Computed values

Vacancy-mediated gallium diffusion in rhodium aluminide (Pm-3m) (occupying the Al lattice site, associated with a missing Al atom) was studied in RPBE on r2SCAN geometries (remark: not checked against measurements; activation energies built on it missed their lab check), where its migration barrier in all three dimensions equals 1.95 eV and its peak energy of the highest impurity–vacancy exchange step, measured from the most strongly bound impurity–vacancy pair equals 1.57 eV.

the surface reaction HCHO_ads → CH2_ads + O_ads on Mo(110) with 1.7 × 10¹⁴ cm⁻² of preadsorbed C6H6 (slab cell with a surface area of 1.75 nm²) was studied in r2SCAN+rVV10//rev-vdW-DF2 (remark: not checked against measurements), where its ΔE_r (each adsorbed species calculated separately) equals -1.74 eV.

HF* + * → F* + H* on Al/Ru-terminated RuAl(110), with * a surface site was studied in harmonic transition-state theory on optB88-vdW//rev-vdW-DF2 (remark: the same calculation in rev-vdW-DF2 missed its lab check on barriers), where its log10(k_f/s⁻¹) at 200 °C equals 10.7, its log10(k_f/s⁻¹) at 300 °C equals 10.9, its log10(k_f/s⁻¹) at 400 °C equals 11.0, its log10 k_b (s⁻¹ per site, unit coverages) at 300 °C equals 0.1 and its log10 of the reaction probability per gas-surface collision at 300 °C equals -0.8.

Within r2SCAN+rVV10 on rev-vdW-DF2 geometries, an ordered monolayer of the sulfonic acid C6H6O3S (R-SO3H → RSO3* + ½ H2, R = phenyl) on bare Au(111) (remark: not checked against measurements; without the herringbone reconstruction; a small difference, which magnifies errors) is found to have an incremental reaction energy per added molecule (3.43 → 3.92 nm⁻², negative if exothermic) of -1.1 eV and an incremental reaction energy per added molecule (3.92 → 4.58 nm⁻², negative if exothermic) of -1.5 eV.

An H atom (neighbours Ga at 1.67 Å (which has 4 O); nearest O at 2.43 and 2.56 Å) at an O vacancy holding one H (charge 0; as H on metal; the missing O was bonded to 1 In, 2 Ga and 1 Zn; nearest metals Ga at 1.9 Å, Zn at 2.1 Å, Ga at 2.5 Å, In at 2.7 Å and Ga at 3.3 Å) in a-InGaZnO (In:Ga:Zn = 2:3:1) was studied in LAK on r2SCAN geometries (remark: not checked against measurements; a learned potential made the glass; it may ionize in a larger cell; this form is never the stable one in HSE06), where its ¹H isotropic hyperfine coupling constant equals 25.5 MHz, its weakest principal hyperfine coupling to the hydrogen-1 nucleus equals 22.6 MHz, its ¹H HFCC (intermediate-magnitude principal component) equals 23.2 MHz and its largest-magnitude principal value of the ¹H hyperfine tensor equals 30.6 MHz.

Within r2SCAN+rVV10 + harmonic transition-state theory on rescaled rev-vdW-DF2 geometries and vibrations, inward diffusion of O at the Si/Ti-terminated TiSi(210) surface (axes b < c < a, 1.0 O atoms/nm², from its most stable site up to 2.15 Å deep to that 2.15 to 4.3 Å deep) (remark: not checked against measurements; a host atom moved far off its site) is found to have a base-10 logarithm of the rate constant in s⁻¹ at 200 °C of 0.2, a base-10 logarithm of the rate constant in s⁻¹ at 300 °C of 2.4 and a base-10 logarithm of the rate constant in s⁻¹ at 400 °C of 4.0.

the F_O defect in a-In-Ga-Zn-O with a cation ratio of In:Ga:Zn = 1:1:4 (at an O site with original Zn–O bond lengths of 1.99, 2.03, 2.04 and 2.09 Å) was studied in r2SCAN meta-GGA (remark: a learned potential made the glass; not checked against measurements; one site in one model), where its Fermi level, counted upwards from the conduction band minimum, at which the ion takes two electrons and parts into a neutral O vacancy and a distant ion (charge +1) equals 0.97 eV.

Within transition-state theory with Eckart tunneling on ωB97M-V//ωB97X-D3(BJ), the gas-phase formation of WBr4Cl and BBrCl2 from WBr5 and BCl3 via ligand exchange (remark: not checked against measurements; strong spin-orbit coupling is left out) is found to have a log₁₀[k_∞(100 °C)/(cm³ molec⁻¹ s⁻¹)] of -18.1, a log₁₀[k_∞(200 °C)/(cm³ molec⁻¹ s⁻¹)] of -17.5, a log₁₀[k_∞(300 °C)/(cm³ molec⁻¹ s⁻¹)] of -17.2 and a log₁₀[k_∞(400 °C)/(cm³ molec⁻¹ s⁻¹)] of -16.9.

An O atom (bonded to 2 In and 2 Zn; 3.82 Å from the defect) at two interstitial H from a split H2 (charge 0; as one H on metal and a hydroxyl; the metals nearest to either H are In at 1.8 Å, Zn at 2.3 Å, In at 2.6 Å, In at 2.8 Å and In at 3.2 Å) in amorphous In-Zn-O with In:Zn = 5:1 was studied in r2SCAN meta-GGA (remark: such values missed their lab check; a learned potential made the glass), where its electric quadrupole coupling constant C_Q of the O-17 nucleus equals 1.56 MHz and its quadrupolar asymmetry parameter η_Q equals 0.82.

Within r2SCAN+rVV10//rev-vdW-DF2, SiCl2CH3* → SiClCH3* + Cl* on the Ni/Si-terminated NiSi(010) surface (lattice parameters b < a < c) (remark: the same calculation in rev-vdW-DF2 missed its lab check) is found to have an energy barrier for the surface reaction from the adsorbed initial state of 0.38 eV.

Within LAK on r2SCAN geometries, a Ga atom (bonded to 4 O; 2.91 Å from the defect) at an O vacancy (charge 0; the missing O was bonded to 2 In and 1 Ga; nearest metals Ga at 1.4 Å, In at 2.1 Å, In at 2.5 Å, Ga at 2.9 Å and Ga at 3.3 Å) in amorphous In-Ga-O with In:Ga = 1:2 (remark: such values missed their lab check; a learned potential made the glass) is found to have a C_Q(⁷¹Ga) of -7.9 MHz.

Germanium-site nickel (NiGe) in cristobalite-like germanium diselenide (I-42d) was studied in DD-RSH-CAM, where its d_NN(Ni–Se) at q = +1 equals 2.47 Å, its displacement of Ni from the lattice site in charge state +1 equals 0.72 Å, its d_NN(Ni–Se) at q = -1 equals 2.40 Å, its displacement of Ni from the lattice site in charge state -1 equals 0.47 Å, its d_NN(Ni–Se) at q = -2 equals 2.44 Å and its displacement of Ni from the lattice site in charge state -2 equals 0.16 Å.